Simulation summary

An O self-interstitial (O$_\text{i}$) in K$_{5}$GdO$_{4}$ [Pmmn, no. 59] was studied in r²SCAN, where its binding energy of one added O atom equals 0.62 eV, its volume that one added O atom takes up equals 5.2 Å³ and its change of the cell's net moment with one O atom added equals 0.00 μB.

Interstitial O (O$_\text{i}$) in Hf$_{5}$Ge$_{3}$Si [P6$_{3}$/mcm, no. 193] was studied in r²SCAN, where its binding energy of one added O atom equals 2.21 eV, its volume that one added O atom takes up equals 11.7 Å³ and its change of the cell's net moment with one O atom added equals 0.00 μB.

Interstitial O (O$_\text{i}$) in ZrIr$_{2}$ [I4$_{1}$/amd, no. 141] was studied in r²SCAN, where its binding energy of one added O atom equals 1.73 eV, its volume that one added O atom takes up equals 7.9 Å³ and its change of the cell's net moment with one O atom added equals 0.00 μB.

Within r²SCAN, an O self-interstitial (O$_\text{i}$) in LuCu$_{2}$InO$_{4}$ [P$\bar{6}$m2, no. 187] is found to have a binding energy of one added O atom of 1.14 eV, a volume that one added O atom takes up of -3.5 Å³, a change of the cell's net moment with one O atom added of 2 μB and a size of the change of volume on adding one O atom of 3.5 Å³.

An O self-interstitial (O$_\text{i}$) in La$_{2}$GdGaO$_{6}$ [Cmc2$_{1}$, no. 36] was studied in r²SCAN, where its binding energy of one added O atom equals -0.71 eV, its volume that one added O atom takes up equals 7.4 Å³ and its change of the cell's net moment with one O atom added equals 0.00 μB.

Within r²SCAN, an O self-interstitial (O$_\text{i}$) in 3R-YCuO$_{2}$ is found to have a binding energy of one added O atom of 0.86 eV, a volume that one added O atom takes up of 2.1 Å³, a change of the cell's net moment with one O atom added of 2 μB and a size of the change of volume on adding one O atom of 2.1 Å³.

Interstitial O (O$_\text{i}$) in YNb$_{6}$Sn$_{6}$ [P6/mmm, no. 191] was studied in r²SCAN, where its binding energy of one added O atom equals 2.21 eV, its volume that one added O atom takes up equals 8.5 Å³ and its change of the cell's net moment with one O atom added equals 0.00 μB.

Within r²SCAN, an O self-interstitial (O$_\text{i}$) in 3R-LaCuO$_{2}$ is found to have a binding energy of one added O atom of 0.86 eV, a volume that one added O atom takes up of 1.2 Å³, a change of the cell's net moment with one O atom added of 2 μB and a size of the change of volume on adding one O atom of 1.2 Å³.